wolframite-type MnReO4 [P2/c] by r2SCAN+U => site magnetic moment (max.) 4.15 μ_B, magnitude of the spin polarisation of the Fermi-level density of states 100 %
YbIrAs [P-62m] by r2SCAN => site magnetic moment (max.) 0.28 μ_B, saturation magnetic polarisation J_s 0.06 T, magnitude of the spin polarisation of the Fermi-level density of states 81 %, energy by which FM order is favored over the best competing order 1 meV per magnetic atom